We ran DFT-PBEsol on GdCoNi4 (Cmmm) and found that its mean Co–neighbor distance (6 nearest neighbors) is 2.381 Å.
We ran DFT-PBEsol on GdCo4Ni (Cmmm) and found that its mean Co–neighbor distance (6 nearest neighbors) is 2.383 Å.
We ran DFT-PBE on CoCdSb$_4$ (P2$_1$/c, #14) and found that its mean Co–neighbor distance (6 nearest neighbors) is 2.567 Å.